Calculated properties

Crystal; Space group; Method; Remark; Result
platinum (100) on a CoPt (001) substrate; -; r2SCAN+rVV10; -; "work of separation 5.93 J/m^2; shortest film–substrate distance 2.61 Å; contact potential difference Φ(Pt) − Φ(CoPt) 1.45 eV"
PtTe2 on Mo0.25W0.75Se2; -; r2SCAN+rVV10 with HSE06 band edges; -; conduction band lineup (PtTe2 measured from Mo0.25W0.75Se2) -0.295 eV
GaLa3O6; #36; r²SCAN; -; cell volume per atom 16 Å^3/atom
P63/m AcBr3(10-10) on R-3c Al2O3(0001); -; r2SCAN+rVV10 with HSE06 band edges; -; "valence band lineup (AcBr3 measured from Al2O3) -0.895 eV; conduction band lineup (AcBr3 measured from Al2O3) -4.16 eV"
thulium nitride (100) on a GeAsSe (001) substrate; -; r2SCAN+rVV10; -; "work of separation 0.491 J/m^2; shortest film–substrate distance 2.97 Å; interface dipole potential -0.630 eV"
strontium hydride (001) on a tungsten diselenide (0001) substrate; -; r2SCAN+rVV10; -; "work of separation 0.333 J/m^2; shortest film–substrate distance 3.01 Å; interface dipole potential -0.0473 eV"
I4/mmm Ba2ZnN2(001) on R-3m RbLaSe2(10-14); -; r2SCAN+rVV10; -; "work of separation 0.667 J/m^2; shortest film–substrate distance 2.36 Å; interface dipole potential -1.92 eV"
platinum (100) on an YNiSb (100) substrate; -; r2SCAN+rVV10; this method failed a lab check: work of separation; work of separation 3.75 J/m^2
Ti3AlN (110) on an Ir3Si (110) substrate; -; r2SCAN+rVV10; -; "work of separation 6.64 J/m^2; shortest film–substrate distance 2.37 Å; contact potential difference Φ(Ti3AlN) − Φ(Ir3Si) -1.42 eV"
hafnium trisulfide/PtSTe vdW heterojunction; -; HSE06 with r2SCAN's spin-orbit shift; -; "calculated Eg(PtSTe) 1.23 eV; calculated Eg(HfS3) 1.94 eV"
Fd-3m Ge(110) on Pm-3m BaSnO3(100), fit 4; -; r2SCAN+rVV10; -; "work of separation 1.23 J/m^2; shortest film–substrate distance 1.84 Å; interface dipole potential 0.813 eV"
YCuO2 (11-20) on a hexagonal gallium nitride (0001)A substrate; -; r2SCAN+rVV10; -; "work of separation 2.38 J/m^2; shortest film–substrate distance 1.88 Å; interface dipole potential 0.356 eV"
cubic germanium telluride (100) on indium monoselenide (0001) [P63/mmc], coincidence cell 2; -; r2SCAN+rVV10 with HSE06 band edges; -; "valence band lineup (GeTe measured from InSe) 1.40 eV; conduction band lineup (GeTe measured from InSe) 0.555 eV"
Fm-3m HoN(100) on P63mc ZnO(11-20); -; r2SCAN+rVV10; -; "work of separation 1.46 J/m^2; shortest film–substrate distance 2.03 Å; interface dipole potential -1.32 eV"
FeHf on amorphous ZrO2; -; r²SCAN; "a learned potential made the glass; this method failed a lab check: effective work function on HfO₂"; gate electrode EWF 3.76 eV
Na2PtO2 (001) on a silicon (100) substrate, coincidence cell 3; -; r2SCAN+rVV10; -; "work of separation 1.39 J/m^2; shortest film–substrate distance 1.64 Å; interface dipole potential -2.66 eV"